{"compound": "Si(100)-(2×1), with one OH and one H on each dimer, and every OH on the same side of the row", "system": "reaction O-H* + SiH2Cl2 → O-SiH2Cl* + HCl (first ligand exchange), 1.18 nm² cell", "method": "transition-state theory on HSE06-D3(BJ)//r2SCAN+rVV10", "remark": "r2SCAN+rVV10 missed its lab check on barriers", "log10 of the rate of crossing the barrier in s⁻¹ (from the gas at 1 Torr, per free site, 100 °C)": 0.3, "log10 of the rate of crossing the barrier in s⁻¹ (from the gas at 1 Torr, per free site, 200 °C)": 0.2, "log10 of the rate of crossing the barrier in s⁻¹ (from the gas at 1 Torr, per free site, 300 °C)": 0.3, "log10 of the rate of crossing the barrier in s⁻¹ (from the gas at 1 Torr, per free site, 400 °C)": 0.3, "log10 of the rate constant of crossing the barrier in s⁻¹ (from the adsorbed state, 100 °C)": 5.4, "log10 of the rate constant of crossing the barrier in s⁻¹ (from the adsorbed state, 200 °C)": 6.7}
{"compound": "unsupported (201) nanosheet comprising 8 cationic layers of antipolar Pbca-ZrO2", "system": "hkl in the 10.1 × 5.3 × 5.1 Å cell setting, 3 H2O/75 Å² adsorbed on each face", "method": "r2SCAN on r2SCAN+rVV10 geometries", "remark": "not checked against measurements; sensitive to the arrangement of H", "magnitude of the difference between its faces' vacuum levels [eV]": 0.00}
{"compound": "amorphous Si3N4 with 4.3 NH2 and 4.3 NH per nm²", "system": "MoO2Cl2 adsorbed on a full inhibitor layer of CF3C2H4SH (bound by CF3C2H4SH + NH2* → C3H4SF3* + NH3; 3.4 per nm²), less one molecule per cell,, 1.16 nm² cell", "method": "transition-state theory on optB88-vdW//r2SCAN+rVV10", "remark": "not checked against measurements; one patch of a glass that a learned potential made; the reference layer relaxed to a lower form; the slab has a lower form; with estimated vibrations", "Arrhenius activation energy of molecular desorption (400 °C) [eV]": 0.91, "log10 of the rate constant of molecular desorption in s⁻¹ (250 °C)": 9.5, "log10 of the rate constant of molecular desorption in s⁻¹ (400 °C)": 11.4, "log10 of the rate constant of molecular desorption in s⁻¹ (550 °C)": 12.6}
{"compound": "amorphous InGaZnO4", "system": "O atom (bonded to 3 In and 1 Zn at 2.05 to 2.21 Å), defect-free, quenched sample 5", "method": "r2SCAN with semicore states", "remark": "such values missed their lab check; a learned potential made the glass", "quadrupole coupling C_Q of ¹⁷O [MHz]": 1.88}
{"compound": "monoclinic HfO2", "space_group": "P21/c", "system": "interstitial N next to interstitial N, charge +2, on the O site with 3 Hf at 2.04 to 2.14 Å", "method": "r2SCAN", "remark": "such values missed their lab check", "initial-state O 1s binding-energy shift from the perfect crystal (one atom 2.9 Å from the defect's centre, the 2nd highest in value of 3 sorts there) [eV]": 0.46, "initial-state O 1s binding-energy shift from the perfect crystal (one atom 2.9 Å from the defect's centre, the highest in value of 3 sorts there) [eV]": 0.52, "initial-state O 1s binding-energy shift from the perfect crystal (one atom 3.2 Å from the defect's centre) [eV]": 0.53, "initial-state O 1s binding-energy shift from the perfect crystal (one atom 3.6 Å from the defect's centre) [eV]": 0.75, "initial-state O 1s binding-energy shift from the perfect crystal (one atom 4.0 Å from the defect's centre) [eV]": 0.70, "initial-state O 1s binding-energy shift from the perfect crystal (one atom 4.3 Å from the defect's centre) [eV]": 0.72}
{"compound": "a-In–Ga–Zn–O with cation ratio In:Ga:Zn = 1:1:2", "system": "Ga atom (bonded to 4 O; 3.71 Å from the defect) at interstitial H (charge -1; as H on metal; nearest metals Zn at 1.5 Å, In at 2.0 Å, In at 3.3 Å, Zn at 3.6 Å and In at 3.7 Å)", "method": "LAK on r2SCAN geometries", "remark": "such values missed their lab check; a learned potential made the glass; usually not the lowest form at this charge; includes a lasting rearrangement of the glass", "quadrupole coupling C_Q of ⁷¹Ga [MHz]": 11.8}
{"compound": "Lu-substituted wurtzite GaN (33.3% cation-site substitution)", "system": "(0001) thin film under +1% biaxial strain, one quasirandom Ga32Lu16N48 supercell", "method": "LDA", "remark": "not checked against measurements", "static permittivity perpendicular to c (at fixed strain)": 10.93, "static permittivity along c (at fixed strain)": 13.96}
{"compound": "OH-terminated α-cristobalite SiO2(101) bearing 4.9 single Si–OH groups per square nanometer", "system": "N atom (in C6H19HfN4; bonded to 2 H and N, and to Si of the surface) of the adsorbed product of the step O-Hf(NEtMe)3* + N2H4 → O-Hf(NEtMe)2(NHNH2)* + HNEtMe (earlier: Hf(NEtMe)4 binds at O-H and loses NEtMe as HNEtMe), adsorbed at a surface density of 0.61 × 10¹⁴ per cm²", "method": "r2SCAN ΔSCF on r2SCAN+rVV10 geometries", "remark": "its lab check passed, but had no case like this; the product may have lower forms", "core-level N 1s binding energy (from the vacuum level of the adsorbate-free surface, calibrated to one measured line) [eV]": 406.57}
{"compound": "an isolated pair of neutral Rb and Lu atoms", "system": "lowest electronic state found, the interaction energy over the bare nuclei's repulsion", "method": "scalar-relativistic r2SCAN", "remark": "not checked against measurements", "screening function (1.4 Å apart)": 0.00165, "screening function (1.5 Å apart)": 0.00124, "screening function (1.6 Å apart)": 0.000936, "screening function (1.8 Å apart)": 0.000541, "screening function (2 Å apart)": 0.000317, "screening function (2.2 Å apart)": 0.000184}
{"compound": "gaseous CdC10H20N2S4 in the saturated vapor over solid Cd2(S2CNEt2)4", "system": "molecular solid, P21/c, 2 f.u. per primitive cell", "method": "r2SCAN-D4//rev-vdW-DF2", "remark": "the same calculation in rev-vdW-DF2 missed its lab check on differences between like compounds; melting and decomposition are ignored; this method overstates metal-organics' vapor pressures, on average over tenfold", "mole fraction (at the temperature where the vapor pressure is 1 Torr)": 1}
{"compound": "initial complex of CuCl with BH3 on the gas-phase ligand-exchange pathway to CuH + BH2Cl", "system": "singlet state", "method": "r2SCAN-D4//ωB97X-D3(BJ)", "remark": "not checked against measurements", "enthalpy at 298 K relative to the separated reactants [kJ/mol]": -145.3}
{"compound": "Al(acac)Cl2 adsorbed on Al/Co-terminated CoAl(110)", "system": "acac: acetylacetonate", "method": "rev-vdW-DF2", "shortest bond from adsorbate Al to surface Co [Å]": 2.31, "shortest bond from adsorbate Al to surface Al [Å]": 2.79, "shortest bond from adsorbate C to surface Co [Å]": 1.99, "shortest bond from adsorbate O to surface Al [Å]": 1.99, "shortest bond from adsorbate O to surface Co [Å]": 2.01, "shortest bond from adsorbate Cl to surface Co [Å]": 2.37}
{"compound": "gaseous Ru(EtCp)Et(CO)2⁻", "system": "doublet, anion of: dicarbonyl(ethyl)(ethylcyclopentadienyl)ruthenium", "method": "ωB97X-D3(BJ)", "Hirshfeld spin population on the ethylcyclopentadienyl ligand": 0.15, "Hirshfeld spin population on the ethyl ligand": 0.01, "lowest Hirshfeld spin population on one carbonyl ligand": 0.02, "highest Hirshfeld spin population on one carbonyl ligand": 0.50}
{"compound": "Al3Ni", "space_group": "Pnma, #62", "system": "Al excess of 0.2 at.%", "method": "r2SCAN + dilute-defect thermodynamics", "remark": "this method missed its lab check on diffusion in compounds; a lower path may exist", "effective activation energy at 300 °C of diffusion by the Ni vacancy, formation plus migration (along c) [eV]": 2.72, "effective activation energy at 300 °C of diffusion by the Al antisite-vacancy pair, formation plus migration (along c) [eV]": 3.06, "effective activation energy at 300 °C of diffusion by the Ni antisite-vacancy pair, formation plus migration (along c) [eV]": 5.55}
{"compound": "supported Cu_4 cluster on bare θ-TaN(0001), Ta-terminated", "system": "adsorption only, no surface reaction", "method": "RPBE", "remark": "the same calculation in r2SCAN+rVV10 missed its lab check", "energy of the heaped or upright form less the flat-lying form [eV]": 1.15}
{"compound": "carborundum", "space_group": "P63mc, #186", "system": "As occupying the C lattice site at a (4,4)-type quadruple Shockley fault lying in the (0001) plane, 4H, Zhdanov indices toward the Si-face, defect charge +1, vs. its bulk cubic site on the low-energy side of the polar SF", "method": "PBEsol on rescaled r2SCAN geometries (VASP)", "remark": "not checked against measurements; uncertain by about 0.01 eV from the potential step across the fault", "site energy (0.9 Å from the fault's middle towards the cation face, in hexagonal stacking) [eV]": 0.135, "site energy (1.6 Å from the fault's middle towards the anion face, in cubic stacking) [eV]": 0.172, "site energy (4.1 Å from the fault's middle towards the anion face, in cubic stacking) [eV]": 0.113}